Computed values

When Mg replacing Be (Mg(Be)) in wurtzite beryllium oxide in P6₃mc, hexagonal (zero net charge) is calculated with HSE06 (partly with r²SCAN force constants) + T-matrix (remark: not checked against measurements), the resonant frequency of phonon–defect scattering is 6.5 THz. We ran PBEsol (partly with r²SCAN force constants) + T-matrix on an interstitial As atom (Asᵢ) in silicon (Si) (q = +1) (remark: not checked against measurements; from a small supercell, whose images affect the defect strongly) and found that its resonant frequency of phonon–defect scattering is 2.4 THz. We ran PBEsol (partly with r²SCAN force constants) + T-matrix on Zr replacing Al (Zr(Al)) in aluminum nitride (AlN) (q = +1) (remark: not checked against measurements; the defect's scattering is probably a little low; a weak resonance can come from the cell's size) and found that its resonant frequency of phonon–defect scattering is 3.8 THz. We ran PBEsol (partly with r²SCAN force constants) + T-matrix on Pb replacing Ge (Pb(Ge)) in zinc-blende GeSi (ordered host, defect in charge state 0) (remark: not checked against measurements; the real, disordered material conducts heat much less well) and found that its resonant frequency of phonon–defect scattering is 1.7 THz. When Ta replacing Si (Ta(Si)) in 3C-silicon carbide in F-43m, cubic (q = +1) is calculated with HSE06 (partly with r²SCAN force constants) + T-matrix (remark: not checked against measurements; the defect's scattering is probably a little low; a weak resonance can come from the cell's size; from a small supercell, whose images affect the defect strongly), the resonant frequency of phonon–defect scattering is 3.9 THz. We ran r²SCAN + T-matrix on a substitutional Sb impurity (Sb(C)) in diamond (carbon) (electrically neutral, paramagnetic with 1 unpaired e⁻) (remark: not checked against measurements; leaves out scattering by the defect's spin or reorientation; rough, as its electronic state depends on the k-points; the force constants are rough; sensitive to a small gap between the defect's levels) and found that its resonant frequency of phonon–defect scattering is 5.4 THz. We ran HSE06 (partly with r²SCAN force constants) + T-matrix on Mo on Sn's site in rutile SnO2 in P42/mnm (charge +2) (remark: not checked against measurements; the defect's scattering is probably a little low; a weak resonance can come from the cell's size; the change in the bonds probably reaches beyond the atoms calculated) and found that its resonant frequency of phonon–defect scattering is 1.7 THz. We ran r²SCAN + T-matrix on Sn replacing Al (Sn(Al)) in cubic aluminum phosphide (q = +1) (remark: not checked against measurements; the defect's scattering is probably a little low; a weak resonance can come from the cell's size) and found that its resonant frequency of phonon–defect scattering is 2.6 THz. When Zr replacing Si (Zr(Si)) in β-silicon nitride (zero net charge) is calculated with HSE06 (partly with r²SCAN force constants) + T-matrix (remark: not checked against measurements; this method makes the pure crystal's conductivity far too high), the resonant frequency of phonon–defect scattering is 3.8 THz. We ran PBEsol (partly with r²SCAN force constants) + T-matrix on Na on B's site in BN in F-43m (charge -2) (remark: not checked against measurements; the defect's scattering is probably a little low; a weak resonance can come from the cell's size) and found that its resonant frequency of phonon–defect scattering is 7.5 THz. When Y replacing Ga (Y(Ga)) in gallium nitride (GaN) (zero net charge) is calculated with PBEsol (partly with r²SCAN force constants) + T-matrix (remark: not checked against measurements; from a small supercell, whose images affect the defect strongly), the resonant frequency of phonon–defect scattering is 3.1 THz. We ran PBEsol (partly with r²SCAN force constants) + T-matrix on B replacing As (B(As)) in gallium arsenide (GaAs) (q = -2) (remark: not checked against measurements; the defect's scattering is probably a little low; a weak resonance can come from the cell's size) and found that its resonant frequency of phonon–defect scattering is 3.3 THz.